Computed values

Q: What does rVV10 give for trigonal GeGa₃SbSe₇ (No. 156)?
A: The density of states N(E) averaged over approximately E_F ± 0.4 eV is 0.205 states/eV per atom.

Task: estimate the DFT-PBEsol result for YMo6S8 (R-3) (remark: doubtful).
Answer: density of states N(E) averaged over approximately E_F ± 0.4 eV 0.275 states/eV per atom